DFT results

Compound  Symmetry  System  Method  Remark  Lowest-magnitude ⁵⁵Mn principal HFCC A_ii [MHz]  Intermediate-magnitude principal value of the ⁵⁵Mn hyperfine tensor [MHz]  ⁵⁵Mn principal hyperfine coupling constant (largest in magnitude) [MHz]  Core-polarization contribution to the ⁵⁵Mn isotropic hyperfine constant [MHz]
rutile SnO2  P42/mnm  Mn on Sn's site, charge -1, spin 2, about C2h symmetry, nucleus: Mn with 6 O at 1.95 to 2.12 Å, part of the defect and with the most spin  HSE06  transition-metal guests' couplings missed their lab check; the orbital term is left out, and may be large  -95.0  -139  -211  -248